Formula & Space group & Theory & Result \\
\hline
triclinic C6H9BrN4O & P-1 & r2SCAN+rVV10 & mh* (∥ a) 1.6 m_0 \\
monoclinic Co3Mn3O16Ti2 & Cm & r2SCAN+U & electron effective mass m* 19.00 m_0 \\
monoclinic S8Tl2U3 & C2/m & r2SCAN+rVV10 & formation energy -1.31 eV per atom \\
orthorhombic Al5BaPdRh & Imm2 & r2SCAN & spectral width of the indefinite-permittivity range 0.00 eV; mean imaginary part of the interband dielectric function from 800 to 2500 nm 35 \\
triclinic C36H36Fe2O2S2Sn & P1 & r2SCAN+rVV10 & mean atoms-in-molecules (AIM) charge on Fe 0.84 e; mean atoms-in-molecules (AIM) charge on Sn 1.71 e; mean atoms-in-molecules (AIM) charge on H 0.06 e; mean atoms-in-molecules (AIM) charge on C -0.16 e; mean atoms-in-molecules (AIM) charge on O -1.33 e; mean atoms-in-molecules (AIM) charge on S 1.35 e \\
C19H17ClO2 & P-1 & r2SCAN + spin-orbit coupling & hole-band spin splitting 0.00 meV; linear-in-k valence-band spin-splitting parameter 0.00 eV Å; conduction-band spin splitting 0.00 meV; SOC-induced spin-splitting parameter α (conduction band) 0.00 eV Å \\
tetragonal ordered Mg3In0.8Al0.2 & P4/mmm & r2SCAN & wavelength of the dip in R(λ) 550 nm; dip reflectivity R_dip 81 % \\
Zr2Cu2Al3 & Cmcm & r2SCAN & ε1 at 633 nm -2.3; imaginary part of the relative permittivity at 633 nm 16 \\